## tetragonal Mg3Cd2ZnTe6 (space group No. 115), uniaxially strained by +1.5% along [001]
HSE12s results
theoretical direct band gap: 2.366 eV

## tetragonal CsRbWO4 (space group No. 82)
DD-r²SCANH results
theoretical direct band gap: 8.518 eV

## cubic BaSnF6 (space group No. 225)
evGW@r²SCAN results
theoretical direct band gap: 11.88 eV

## montroydite (HgO) (space group No. 62)
PBE0 results
theoretical direct band gap: 3.326 eV

## tetragonal Ba2AgLiTe2F2 (space group No. 115), +6.75% [001]/[100] shear strain
GW (G₀W₀@HSE06) results
theoretical direct band gap: 3.484 eV
median optical transition energy: 6.428 eV

## rhombohedral Zn3InGaSe6 (space group No. 146)
DFT (r2SCAN) results
theoretical direct band gap: 1.530 eV

## MoMnFeGa (space group F-43m)
HSE12 results
remark: doubtful
theoretical direct band gap: 0.743 eV

## rhombohedral ScInSe3 (space group No. 160)
HSE06+D3(BJ) results
theoretical direct band gap: 1.846 eV

## trigonal ordered Hf0.5Ti1.5SiC3 (space group No. 156)
TASK results
theoretical direct band gap: 1.327 eV

## trigonal Zn6STe5 (space group No. 156), +1.5% isotropic strain within the (10-10) plane
GW (G₀W₀@PBEsol) results
theoretical direct band gap: 1.167 eV

## monoclinic Ge2Bi2Te5 (space group No. 8), -0.8% isotropic strain within the (100) plane
DFT-PBEsol results
remark: doubtful: the gap is so narrow that the bands may be crossed or inverted
theoretical direct band gap: 0.325 eV

## MgZn6Te7 (space group R3m)
hybrid DFT (HSE06) results
remark: doubtful: the k-mesh, or the interpolation on it, may be too coarse
theoretical direct band gap: 2.262 eV